[LDA] HfVS4 [P-3m1, no. 164], Bi_Hf defect, 1 of 6 replaced: electronic density of states near the Fermi level (within about 0.4 eV) = 0.506 states/eV per atom, spin polarization near the Fermi level = 62.18 %, net μ_spin per cell = 6.072 μB, largest atomic spin magnetic moment = 1.195 μB